Computed values

- NaICl<sub>2</sub> (P6<sub>3</sub>/mmc): GAM effective mass of electrons 0.61 m0
- SrSnTe<sub>2</sub> (Cm): TASK effective mass of electrons 0.28 m0